Calculated properties

| formula | symmetry | case | functional | remark | work function change relative to the clean surface [eV] |
|---|---|---|---|---|---|
| rhodium (Rh) | Fm-3m, No. 225 | manganese as a solute on the (111) face, unreconstructed vicinal (332), close-packed B-type steps (triangular microfacet), terrace width 12.3 Å, one Mn per 8.0 Å of step length, Mn adatom at an hcp terrace site | DFT (PBEsol) | converged only to about 0.04 eV | -0.46 |
| molybdenum (Mo) | Im-3m, No. 229 | gold as a solute on the (110) face, surface: vicinal (5 4 -1), unreconstructed, step direction: [1-11], terrace width: 11.5 Å, coverage: 1 Au per 8.1 Å of step, site: step-attached adatom | DFT (PBEsol) | converged only to about 0.04 eV | 0.10 |